Calculated properties

rev-vdW-DF2 predicts that Sr substituting for Ba in Ba2Pd3AuIn4 in C222 (1 in 6) has a density of states within about 0.4 eV of the Fermi level of 0.564 states/eV per atom. r2SCAN+SOC predicts that a neutral Ti vacancy (4-fold site) in Ti4GaC2 in Cmcm (42-atom cell) has a density of states within about 0.4 eV of the Fermi level of 0.510 states/eV per atom. r2SCAN predicts that Hf₂W₂C₃ in P1̄ has a density of states within about 0.4 eV of the Fermi level of 0.360 states/eV per atom. BEEF-vdW predicts that a neutral Pt-on-Ta antisite in TaRuPtPd in Pmmm (32-atom cell) has a density of states within about 0.4 eV of the Fermi level of 0.830 states/eV per atom. HSEsol gives CaPdCd in Pnma a density of states within about 0.4 eV of the Fermi level of 0.356 states/eV per atom. PBEsol predicts that La₆CoZn₂ in P6̄2m has a density of states within about 0.4 eV of the Fermi level of 1.181 states/eV per atom. PBEsol predicts that the point defect Sb_Sc in rock salt ScN in Fm3̄m (1-in-16 replacement) has a density of states within about 0.4 eV of the Fermi level of 0.165 states/eV per atom. HSE12 gives V₂W in P6₃/mmc a density of states within about 0.4 eV of the Fermi level of 0.354 states/eV per atom.